Formula; Case; Method; Remark; Result
WO(C2H5)Cl3* dissociation into WOCl3* and C2H5* on W(110); -; r2SCAN+rVV10//rev-vdW-DF2; this method puts whole depositions too far uphill; ΔE_rxn (species adsorbed separately) -1.06 eV
the reaction H2* + Cl* → HCl* + H* on Ir(111) precovered with 5.8 I per nm²; 1.03 nm² cell; rev-vdW-DF2; "not checked against measurements; an adsorbed state may be short-lived; only a state on top of the layer, and a chemisorbed one may have been missed"; ΔE_rxn (species adsorbed separately) -0.03 eV
CH3CHC(O)CHC(ads) → CH3CC(O)CHC(ads) + H(ads) on the Ru(0001) surface; -; rev-vdW-DF2; not checked against measurements; ΔE_rxn (species adsorbed separately) 0.20 eV
CH3CH2CH3(ads) → CH3CHCH3(ads) + H(ads) on Al-terminated γ-TiAl(110); -; optB88-vdW//rev-vdW-DF2; not checked against measurements; ΔE_rxn (species adsorbed separately) 0.19 eV
Mo(110) with 3.6×10¹⁴ Cl/cm² on its terrace; etch step *MoCl4 + *Cl → MoCl5(g) (the Mo is an adatom, and takes Cl from the terrace), in-plane supercell area: 1.12 nm2; RPBE//r2SCAN+rVV10; "not checked against measurements; the open-shell product is less sure"; energy change of reaction through to fully separated products 4.70 eV
Cu–H bond scission of CuH* to Cu* + H* over Cu(111); -; optB88-vdW//rev-vdW-DF2; this method puts whole depositions too far uphill; ΔE_rxn (species adsorbed separately) -0.26 eV
amorphous SiO2 with 4.1 OH/nm²; "reaction [C2F3O2]* + HfCl4 → Cl* + [C2F3O2]HfCl3 at a full inhibitor layer of CF3COOH (bound by CF3COOH + OH* → C2O2F3* + H2O; 3.4 per nm²), 1.45 nm² periodic slab model"; ωB97M-V//r2SCAN+rVV10; "not checked against measurements; one patch of a glass that a learned potential made; the slab has a lower form"; "ΔE, separated reactants → adsorbed products -0.42 eV; ΔE, separated reactants → separated products 0.29 eV"
non-crystalline Zn2SiO4; reaction Si-O + HF → Si-F + H-O of one molecule with one Si-O bond, lowest value found among bonds of this type; r2SCAN on r2SCAN+rVV10 geometries; "the same calculation in r2SCAN+rVV10 missed its lab check on reaction energies; a learned potential made the glass; the search is unsure in glasses with a metal"; energy of reaction from the separated gas molecule and glass, negative when energetically favored -0.95 eV
amorphous Al2O3 with 7.2 OH per nm²; "reaction [C5H9O2]* + MoCl5 → Cl* + [C5H9O2]MoCl4 at a full inhibitor layer of pivalic acid (bound by tBuCOOH + OH* → C5H9O2* + H2O; 3.6 per nm²), less one molecule per cell,, 1.11 nm² cell"; optB88-vdW//r2SCAN+rVV10; "not checked against measurements; one patch of a glass that a learned potential made; the slab has a lower form"; ΔE, separated reactants → separated products 0.21 eV
reaction Ru(OH)* → Ru* + OH* on Ru/Si-terminated CsCl-type RuSi(110); -; rev-vdW-DF2; this method puts whole depositions too far uphill; ΔE_rxn (species adsorbed separately) 0.40 eV
the reaction (Cp)* → cyclo[CCHCHCHCH]* + H* on N-terminated ε-TaN(10-11); -; r2SCAN+rVV10//rev-vdW-DF2; not checked against measurements; ΔE_rxn (species adsorbed separately) -0.80 eV
(110)-oriented silicon terminated with one hydrogen per topmost surface atom; reaction Si-H* + SiMe3(NMe2) → Si-NMe2* + SiHMe3 (SiMe3(NMe2) = (dimethylamino)trimethylsilane), 1.25 nm² periodic slab model; rev-vdW-DF2//r2SCAN+rVV10; not checked against measurements; "ΔE, separated reactants → adsorbed products -0.11 eV; ΔE, separated reactants → separated products 0.20 eV; gaseous product desorption energy 0.31 eV"
unpassivated clean AlN(11-20) surface; reaction Be (adatom) + Al (top layer) → Be (top layer) + Al (adatom) (an adatom's exchange into the top layer), 1.07 nm² simulation cell; rev-vdW-DF2//r2SCAN+rVV10; not checked against measurements; energy change of the reaction -0.66 eV
amorphous HfO2 with 6.7 OH/nm²; "reaction O-H* + MoCl5 → O-MoCl4* + HCl at a full inhibitor layer of ethanol (bound by EtOH + OH* → C2H5O* + H2O; 5.9 per nm²), 1.19 nm² periodic slab model"; rev-vdW-DF2//r2SCAN+rVV10; "not checked against measurements; one patch of a glass that a learned potential made"; ΔE, separated reactants → separated products -0.19 eV
the reaction SiH2F2* → SiHF2* + H* on Si-terminated C54-TiSi2(111); -; RPBE//rev-vdW-DF2; not checked against measurements; ΔE_rxn (species adsorbed separately) -0.26 eV
amorphous InGaZnO4 with 6.9 OH/nm²; "reaction O-[C3H9Si]* + HfCl4 → O-HfCl3* + [C3H9Si]Cl at a full inhibitor layer of (dimethylamino)trimethylsilane (bound by SiMe3(NMe2) + H* → SiC3H9* + C2H7N; 3.4 per nm²), less one molecule per cell,, 1.16 nm² periodic slab model"; r2SCAN+rVV10; "not checked against measurements; includes a rearrangement of the surface; one patch of a glass that a learned potential made; the slab has a lower form"; ΔE, separated reactants → separated products -0.61 eV
bare platinum(111); reaction MoCl5 → MoCl4* + Cl*, 1.07 nm² periodic slab model; r2SCAN+rVV10; "not checked against measurements; its electronic state is in doubt"; ΔE, separated reactants → adsorbed products -3.42 eV
surface dissociation step CH3CH* + * → CH2CH* + H* on Co/Si-terminated CoSi(100); -; RPBE//rev-vdW-DF2; not checked against measurements; ΔE_rxn (species adsorbed separately) -0.06 eV
the reaction Al(C2H5)2(acac)* → Al(C2H5)(acac)* + C2H5* on Al/Ni-terminated NiAl(110); acac: acetylacetonate; RPBE//rev-vdW-DF2; this method puts whole depositions too far uphill; ΔE_rxn (species adsorbed separately) -1.02 eV
the reaction Al(iPr-amd)Cl2* → AlCl2* + iPr-amd* on Al/Co-terminated CoAl(110); iPr-amd: N,N'-diisopropylacetamidinate; rev-vdW-DF2; "this method puts whole depositions too far uphill; the program warned about an electronic state"; ΔE_rxn (species adsorbed separately) -0.10 eV
surface reaction CN* → C* + N* over the Si-terminated (10-12) plane of NbSi2; -; rev-vdW-DF2; "not checked against measurements; the surface itself rearranges"; ΔE_rxn (species adsorbed separately) -0.46 eV
the reaction MoF* → Mo* + F* on Si-terminated hexagonal MoSi2(10-11); -; r2SCAN+rVV10//rev-vdW-DF2; this method puts whole depositions too far uphill; ΔE_rxn (species adsorbed separately) 0.85 eV
the reaction RhF6* + Si* → RhF5* + SiF* on Rh(111); -; RPBE//rev-vdW-DF2; this method puts whole depositions too far uphill; ΔE_rxn (species adsorbed separately) -2.65 eV